Computed values

Formula & System & Method & Remark & O 1s core-level binding energy shift relative to the O average in the defect-free film [eV] \\
\hline
melt-quenched amorphous InGaZnO4 (quench rate 270 K/ps) & O atom (neighbours Ga at 1.83 Å (which has 4 O), Ga at 1.87 Å (4 O), In at 2.16 Å (5 O); 2.41 Å from the defect) at an O vacancy (charge +2; the missing O was bonded to 3 In and 1 Ga; nearest metals In at 2.2 Å, In at 2.3 Å, Ga at 2.3 Å, In at 2.7 Å and In at 3.4 Å) & HSE06 ΔSCF on r²SCAN geometries & not checked against measurements; a learned potential made the glass; the structure isn't a minimum in HSE06; without the cell's charged background, about 0.2 eV higher per unit of positive charge & 1.44 \\